Formula  Case  Theory  Remark  Result
O vacancy with added N near the amorphous Al2O3/amorphous InGaZnO4 interface  2.0 Å into the amorphous Al2O3 from interface 2  HISS  one site in one model; not checked against measurements  E_bind of N (isolated-atom reference, positive = stable against loss of the atom), same charge 0 with and without the atom 5.69 eV
O vacancy with added N near the amorphous HfO2/amorphous InGaZn4O7 interface  6.7 Å into the amorphous InGaZn4O7 from interface 1  HISS  one site in one model; a lower structure may be missing; not checked against measurements  Eb(N) at EF = EC of a-InGaZn4O7 (vs. free N atom, Eb > 0 means bound) 4.99 eV
O vacancy with added N near the amorphous SiO2/amorphous InGaZnO4 interface  6.4 Å into the amorphous InGaZnO4 from interface 1  hybrid DFT (HSE06)  one site in one model; not checked against measurements  E_bind of N (isolated-atom reference, positive = stable against loss of the atom), same charge 0 with and without the atom 3.95 eV
an O vacancy with added N near the interface of amorphous Al2O3 on amorphous In3GaZn2O8  0.4 Å into the amorphous In3GaZn2O8 from interface 1  HISS  one site in one model; a lower structure may be missing; not checked against measurements  N binding energy with EF at midgap of a-In3GaZn2O8 (free-atom reference, positive = bound) -0.07 eV; Eb(N) at EF = EC of a-In3GaZn2O8 (vs. free N atom, Eb > 0 means bound) 3.23 eV
an O vacancy with added N near the interface of amorphous Al2O3 on amorphous InGa3Zn2O8  4.9 Å into the amorphous InGa3Zn2O8 from interface 1  hybrid DFT (HSE06)  one site in one model; a lower structure may be missing; includes a wider rearrangement of the stack; not checked against measurements  E_bind of N (isolated-atom reference, positive = stable against loss of the atom), same charge +2 with and without the atom 2.53 eV; N binding energy with EF at the valence band edge of a-InGa3Zn2O8 (free-atom reference, positive = bound) 3.88 eV; N binding energy with EF at midgap of a-InGa3Zn2O8 (free-atom reference, positive = bound) 2.53 eV
nitrogen-decorated oxygen vacancy close to the a-Al2O3/bixbyite-In2O3(001) interface  7.3 Å into the bixbyite In2O3 from interface 1  HISS  one site in one model; not checked against measurements  E_bind of N (isolated-atom reference, positive = stable against loss of the atom), same charge +2 with and without the atom 1.49 eV; E_bind of N (isolated-atom reference, positive = stable against loss of the atom), same charge +1 with and without the atom 2.54 eV; E_bind of N (isolated-atom reference, positive = stable against loss of the atom), same charge 0 with and without the atom 4.07 eV; binding energy with respect to free atomic nitrogen for a mid-gap Fermi level in bixbyite-type In2O3 (positive means favourable) 1.49 eV; energy cost of removing the bound N as a free atom with EF at the conduction band edge of bixbyite-phase In2O3 5.08 eV
O vacancy with added N near the amorphous HfO2/amorphous InGa3Zn2O8 interface  6.3 Å into the amorphous InGa3Zn2O8 from interface 1  hybrid DFT (HSE06)  one site in one model; not checked against measurements  E_bind of N (isolated-atom reference, positive = stable against loss of the atom), same charge +1 with and without the atom 4.36 eV; E_bind of N (isolated-atom reference, positive = stable against loss of the atom), same charge 0 with and without the atom 4.07 eV; Eb(N) at EF = EC of a-InGa3Zn2O8 (vs. free N atom, Eb > 0 means bound) 5.18 eV
O vacancy with added N near the amorphous Al2O3/amorphous InGaZn4O7 interface  0.1 Å into the amorphous Al2O3 from interface 1  hybrid DFT (HSE06)  one site in one model; a nearby site is lower; a lower state of another sort isn't counted; a lower structure may be missing; not checked against measurements  Eb(N) at EF = EC of a-InGaZn4O7 (vs. free N atom, Eb > 0 means bound) 5.32 eV
an O vacancy with added N near the interface of amorphous HfO2 on amorphous In2O3  1.0 Å into the amorphous HfO2 from interface 1  hybrid DFT (HSE06)  one site in one model; a lower structure may be missing; includes a wider rearrangement of the stack; not checked against measurements  E_bind of N (isolated-atom reference, positive = stable against loss of the atom), same charge +2 with and without the atom 2.84 eV; N binding energy with EF at the valence band edge of a-In2O3 (free-atom reference, positive = bound) 6.23 eV; N binding energy with EF at midgap of a-In2O3 (free-atom reference, positive = bound) 4.19 eV